Simulation summary

According to r2SCAN meta-GGA, bismuth magnesium oxide (Bi₄MgO₉) (P2/c, #13) has an rms displacement of O along the a axis at 298 K of 0.112 Å, a root-mean-square displacement of oxygen atoms along b at 298 K of 0.092 Å and a root mean square atomic displacement (O, ∥ c, 298 K) of 0.103 Å.